formula, space group, case, method, remark, result
TlNaI2, P4/mmm, -, DFT-LDA, -, calculated smallest direct gap 2.164 eV
Pt2Ti2SiGe, "P-4m2, #115", +1.6% biaxial strain in the (001) plane, GGA-PBE, -, volume 18 Å³/atom
GaIn3Sc2N6, "Cm, #8", +1.2% biaxial strain in the (001) plane, GGA-PBEsol, -, mean electron mass 0.18 m_e
Mo7Ti, "Im-3m, #229", -, GGA-PBEsol, -, density of states within about 0.2 eV of the Fermi level 0.538 states/eV per atom
AuNaBr2, "R-3m, #166", -, PET-OMat-S (machine-learned potential), without LO-TO splitting, top optical phonon 133 cm-1
InAgS2, "R-3m, #166", -, DFT-LDA, -, energy of formation -0.6 eV/atom
B3 BeSe, -, -, GGA-PBEsol, -, static permittivity 8
A15 V3Ga, Pm-3n, -, DFT-LDA, -, net moment 0.0 μB/atom
NaPF4, R-3m, -, rev-vdW-DF2, -, hole mass (harmonic mean over directions) 3.553 m_e
AgLiF2, "R-3m, #166", -, PET-MAD-S 1.6 (machine-learned potential), -, volume 11 Å³/atom
CdZrCSe, P3m1, -2% uniaxial strain along [0001], PBE+D2, -, volume 22 Å³/atom
VNb3Se8, "P3m1, #156", -, GGA-PBE, doubtful: it includes the strain energy of another functional's geometry, energy of formation -0.8 eV/atom
ReMoTe4, "P-6m2, #187", at 4.5 GPa, GGA-PBEsol, -, net moment 0.0 μB/atom
GeSSe, "P3m1, #156", -, PBE+D3, doubtful: the gap is so narrow that the bands may be crossed or inverted, calculated smallest direct gap 0.819 eV
ordered W0.75Mo0.25O3, "P4mm, #99", "+1.6% biaxial strain in the (001) plane, other dimensions held", GGA-PBE, -, mean distance to the nearest neighbour 1.846 Å; shortest distance from W to its first shell of neighbours 1.754 Å; longest distance from W to its first shell of neighbours 1.940 Å
HfSrO3, "Cmcm, #63", +1% uniaxial strain along [100], GGA-PBE, -, longest distance from O to its first shell of neighbours 2.108 Å; mean transverse strain -0.182 %